- wurtzite AlN (space group P63mc), Ir on Al's site, charge +1, spin 1/2, about C1 symmetry, nucleus: N with 3 Al at 1.87 to 1.92 Å and 1 Ir at 1.97 Å, 1.97 Å from the atom with the most spin: r2SCAN on HSE06 geometries (remark: the sign means little, as η is near 1) quadrupolar coupling constant CQ for nitrogen-14 1.71 MHz
- wurtzite GaN (space group P63mc), Pt on Ga's site, charge +1, spin 1, about Cs symmetry, nucleus: N with 3 Ga at 1.94 to 1.99 Å and 1 Pt at 2.03 Å, 2.03 Å from the atom with the most spin, mean of 2 alike: r2SCAN on HSE06 geometries (remark: the ground state is unsure) quadrupolar coupling constant CQ for nitrogen-14 1.97 MHz, spin-up minus spin-down electron count in the atom's Voronoi cell 0.240 electrons
- c-BN, Mg on the B site, charge +1, spin 1, about C3v symmetry, nucleus: N with 4 B at 1.55 to 1.57 Å, 2.37 Å from the atom with the most spin, mean of 6 alike: r2SCAN on HSE06 geometries (remark: probably depends on the cell's size) quadrupolar coupling constant CQ for nitrogen-14 0.25 MHz, spin-up minus spin-down electron count in the atom's Voronoi cell 0.051 electrons
- beta-Si3N4 (space group P63/m), Ag on Si's site, charge -1, spin 1, about Cs symmetry, nucleus: N with 2 Si at 1.67 to 1.68 Å and 1 Ag at 2.08 Å, 2.08 Å from the atom with the most spin: r2SCAN on HSE06 geometries (remark: the sign means little, as η is near 1) quadrupolar coupling constant CQ for nitrogen-14 -3.46 MHz